DFT results

PBEsol gives Vac(Ta)^0 in SrTaNO2 (P4mm) (periodic cell with 30 atoms) an average outward breathing displacement of the defect's nearest neighbours of 0.028 Å and a maximum displacement of a host atom from its unrelaxed position of 0.405 Å.

r²SCAN gives Vac(Cu)^0 in SrPd3CuB (P6/mmm) (periodic cell with 36 atoms) an average outward breathing displacement of the defect's nearest neighbours of 0.010 Å and a maximum displacement of a host atom from its unrelaxed position of 0.149 Å.

r²SCAN predicts that Vac(Zn)^0 (site 1 of 2) in BeCd3Zn2Te6 (P1) (periodic cell with 24 atoms) has an average outward breathing displacement of the defect's nearest neighbours of -0.107 Å and a maximum displacement of a host atom from its unrelaxed position of 0.143 Å.

r²SCAN predicts that Vac(K)^0 (next to 4 Au and 2 I) in K5AuI4 (I4/mmm) (periodic cell with 30 atoms) has an average outward breathing displacement of the defect's nearest neighbours of 0.307 Å and a maximum displacement of a host atom from its unrelaxed position of 1.013 Å.

r²SCAN gives Vac(Zr)^0 (4-fold site) in Zr4CuN2 (P21/m) (periodic cell with 28 atoms) an average outward breathing displacement of the defect's nearest neighbours of 0.199 Å and a maximum displacement of a host atom from its unrelaxed position of 0.243 Å.

r²SCAN predicts that a neutral Ni vacancy (site 2 of 2) in HfTaNi6 (P-6m2) (24-atom cell) has an average outward breathing displacement of the defect's nearest neighbours of -0.012 Å and a maximum displacement of a host atom from its unrelaxed position of 0.111 Å.

r²SCAN+D3(BJ) predicts that Vac(Te)^0 (site 3 of 3) in Hf2Zr2S5Te3 (P1) (periodic cell with 24 atoms) has an average outward breathing displacement of the defect's nearest neighbours of 0.002 Å and a maximum displacement of a host atom from its unrelaxed position of 0.046 Å.

PBEsol gives Co(Al)^0 in Co3Ga2Al (P4/mmm) (periodic cell with 24 atoms) an average outward breathing displacement of the defect's nearest neighbours of -0.011 Å and a maximum displacement of a host atom from its unrelaxed position of 0.035 Å.